DFT results

Task: estimate the r²SCAN ΔSCF on r²SCAN+rVV10 geometries result for a surface Si atom (bonded to H and 2 Si, and to C of the adsorbate; 0.1 Å above the adsorbate-free surface's top heavy atom) beside reacted hexafluorobutadiene (split into C4F5 (on Si) and F (on Si)) on Si(100)-(2×1), with one H on each dimer atom (coverage 0.85 per nm²) (remark: its lab check passed, but had no case like this; other products may be lower).
Answer: Si 2p3/2 core-electron binding energy (CEBE) from the adsorbate-free substrate's vacuum level on a scale anchored to one measured line 104.49 eV, Si 2p3/2 BE shift from the substrate signal 0.65 eV, Si 2p3/2 core-level shift excluding final-state screening, relative to the same line of the substrate 0.21 eV and screening component of the substrate-referenced silicon 2p3/2 binding-energy shift 0.44 eV

Q: What does HSE06 ΔSCF on r²SCAN+rVV10 geometries give for a surface Si atom (bonded to 3 N, and to C of the adsorbate; 0.3 Å below the adsorbate-free surface's top heavy atom; one of 2 alike) beside intact adsorbed pyridine on bare β-Si3N4(0001) (coverage 0.67 per nm²) (remark: its lab check passed, but had no case like this; the surface is metastable, as it has a lower form)?
A: The Si 2p3/2 core-electron binding energy (CEBE) from the adsorbate-free substrate's vacuum level on a scale anchored to one measured line is 106.87 eV and the Si 2p3/2 BE shift from the substrate signal is 0.05 eV.

Q: What does RPBE ΔSCF on r²SCAN+rVV10 geometries give for a Si atom (bonded to 4 O) of gaseous tetraethoxysilane (Si(OEt)4) (single molecule in vacuum)?
A: The Si 2p3/2 CEBE (vs. vacuum, calibrated to one measured line) is 107.31 eV and the EB(Si 2p3/2) − EB(Si 2p3/2 of Si bonded to 4 H in gas-phase SiH4) is 0.21 eV.

Task: estimate the r²SCAN ΔSCF on r²SCAN+rVV10 geometries result for a surface Si atom (bonded to 4 Ni and Si, and to Cl of the adsorbate; level with the adsorbate-free surface's top heavy atom; one of 3 alike) beside reacted GeCl4 (split into Cl3Ge (on Ni and Si) and Cl (on Si)) on clean (010) face of orthorhombic NiSi (Pnma, shortest axis b) (coverage = 0.89/nm2) (remark: its lab check passed, but had no case like this; the thin slab distorts; the surface is metastable, as it has a lower form; other products may be lower).
Answer: Si 2p3/2 binding energy (referenced to the Fermi level, calibrated to one measured line) 99.92 eV, Si 2p3/2 BE shift from the substrate signal 0.35 eV, Si 2p3/2 core-level shift excluding final-state screening, relative to the same line of the substrate 0.28 eV and screening component of the substrate-referenced silicon 2p3/2 binding-energy shift 0.07 eV

Q: What does PBEsol ΔSCF on r²SCAN+rVV10 geometries give for a surface Si atom (bonded to 3 Co and 3 Si, and to O of the adsorbate; level with the adsorbate-free surface's top heavy atom) beside intact adsorbed Si(OEt)4 on adsorbate-free (111) surface of CoSi2 with Si/Co/Si as its top three atomic layers (coverage = 0.91/nm2) (remark: its lab check passed, but had no case like this)?
A: The Si 2p3/2 binding energy (referenced to the Fermi level, calibrated to one measured line) is 99.91 eV and the Si 2p3/2 BE shift from the substrate signal is 0.33 eV.

Q: What does HSE06 ΔSCF on r²SCAN+rVV10 geometries give for a surface Si atom (bonded to 4 O, and to O of the adsorbate; 1.4 Å below the adsorbate-free surface's top heavy atom) beside intact adsorbed Ti(OMe)4 on a-SiO2 (4.1 OH/nm²) (coverage = 0.69/nm2) (remark: its lab check passed, but had no case like this; one small patch, and a learned potential made the glass; the surface is metastable, as it has a lower form)?
A: The Si 2p3/2 core-electron binding energy (CEBE) from the adsorbate-free substrate's vacuum level on a scale anchored to one measured line is 109.13 eV and the Si 2p3/2 BE shift from the substrate signal is 0.22 eV.

Task: estimate the HSE06 ΔSCF on r²SCAN+rVV10 geometries result for a Si atom (in Cl3Si; bonded to 3 Cl, and to O of the surface) of reacted SiCl4 (split into Cl3Si (on O and Zr) and Cl (on Zr)) on ZrO2(-111) (monoclinic, clean surface) (coverage = 0.75/nm2) (remark: its lab check passed, but had no case like this; other products may be lower).
Answer: Si 2p3/2 core-electron binding energy (CEBE) from the adsorbate-free substrate's vacuum level on a scale anchored to one measured line 108.91 eV

Q: What does PBEsol ΔSCF on r²SCAN+rVV10 geometries give for a Si atom (in H2ISi; bonded to 2 H and I, and to O of the surface) of the adsorbed product of the step O-H* + SiH2I2 → O-SiH2I* + HI on hydroxylated α-Al2O3(0001) surface with 15.3 bridging OH groups per nm² (coverage = 0.73/nm2) (remark: its lab check passed, but had no case like this; the product may have lower forms)?
A: The Si 2p3/2 core-electron binding energy (CEBE) from the adsorbate-free substrate's vacuum level on a scale anchored to one measured line is 105.77 eV.

Q: What does HSE06 ΔSCF on r²SCAN+rVV10 geometries give for a Si atom (bonded to 4 F, and to O of the surface) of intact adsorbed SiF4 on amorphous InGaZnO4 with 6.9 OH per nm² (coverage 0.86 per nm²) (remark: its lab check passed, but had no case like this; one small patch, and a learned potential made the glass; the surface is metastable, as it has a lower form; a bond of the surface opens)?
A: The Si 2p3/2 core-electron binding energy (CEBE) from the adsorbate-free substrate's vacuum level on a scale anchored to one measured line is 108.73 eV.

Task: estimate the PBEsol ΔSCF on r²SCAN+rVV10 geometries result for a Si atom (bonded to H and 3 N) of intact adsorbed SiH(NMe2)3 on bare Ru(0001) (coverage 0.99 per nm²) (remark: its lab check passed, but had no case like this; at best metastable, as a reacted form is lower).
Answer: Si 2p3/2 binding energy (referenced to the Fermi level, calibrated to one measured line) 102.03 eV

Q: What does PBEsol ΔSCF on r²SCAN+rVV10 geometries give for a Si atom (in ClSi; bonded to Cl, and to 3 Ir of the surface) of reacted SiH3Cl (split into ClSi (on Ir) and 3 × H (on Ir)) on pristine Ir(111) (coverage = 0.98/nm2) (remark: its lab check passed, but had no case like this; other products may be lower)?
A: The Si 2p3/2 binding energy (referenced to the Fermi level, calibrated to one measured line) is 100.42 eV.

Q: What does r²SCAN ΔSCF on r²SCAN+rVV10 geometries give for a surface Si atom (bonded to 2 Si and 3 Ti, and to O and C of the adsorbate; level with the adsorbate-free surface's top heavy atom) beside intact adsorbed CoCp(CO)2 on clean C54-TiSi2(001) (coverage = 0.64/nm2) (remark: its lab check passed, but had no case like this; the thin slab distorts; the surface is metastable, as it has a lower form; at best metastable, as a reacted form is lower; a bond of the surface opens)?
A: The Si 2p3/2 binding energy (referenced to the Fermi level, calibrated to one measured line) is 100.13 eV, the Si 2p3/2 BE shift from the substrate signal is 1.15 eV, the Si 2p3/2 core-level shift excluding final-state screening, relative to the same line of the substrate is 1.01 eV and the screening component of the substrate-referenced silicon 2p3/2 binding-energy shift is 0.14 eV.

Task: estimate the PBEsol ΔSCF on r²SCAN+rVV10 geometries result for a Si atom (in C4H13NSi2; bonded to N and C, and to 3 Rh of the surface) of reacted SiMe3(NHSiMe3) (split into C4H13NSi2 (on Rh) and 2 × CH3 (on Rh)) on pristine Rh(111) (coverage = 1.01/nm2) (remark: its lab check passed, but had no case like this; other products may be lower).
Answer: Si 2p3/2 binding energy (referenced to the Fermi level, calibrated to one measured line) 100.08 eV

Task: estimate the HSE06 ΔSCF on r²SCAN+rVV10 geometries result for a Si atom (bonded to 3 O and C, and to O of the surface) of intact adsorbed SiPh(OMe)3 on hydroxylated monoclinic HfO2(-111), with 2.3 terminal OH and 2.3 bridging OH per nm² (coverage 0.76 per nm²) (remark: its lab check passed, but had no case like this).
Answer: Si 2p3/2 core-electron binding energy (CEBE) from the adsorbate-free substrate's vacuum level on a scale anchored to one measured line 107.27 eV

Q: What does RPBE ΔSCF on r²SCAN+rVV10 geometries give for a Si atom (bonded to 3 H and N; one of 2 alike) of intact adsorbed trisilylamine on bare (100) face of TiN (coverage = 0.86/nm2) (remark: its lab check passed, but had no case like this; at best metastable, as a reacted form is lower)?
A: The Si 2p3/2 binding energy (referenced to the Fermi level, calibrated to one measured line) is 102.08 eV.

Task: estimate the RPBE ΔSCF on r²SCAN+rVV10 geometries result for a Si atom (in SiH2; bonded to 2 H, and to 2 Ru of the surface) of reacted SiH4 (split into SiH2 (on Ru) and 2 × H (on Ru)) on bare (110) face of RuAl (coverage = 1.00/nm2) (remark: its lab check passed, but had no case like this; other products may be lower).
Answer: Si 2p3/2 binding energy (referenced to the Fermi level, calibrated to one measured line) 98.82 eV